Simulation summary

Compound, Space group, Case, Functional, Remark, Highest-frequency Γ mode without LO–TO splitting [1/cm]
tetragonal YOCl, P4/nmm, +4.5% biaxial strain in the (110) plane, GGA-PBE, without LO-TO splitting, 522
PtNiGeSi, Pm, -, MACE-MPA-0 (machine-learned potential), without LO-TO splitting, 368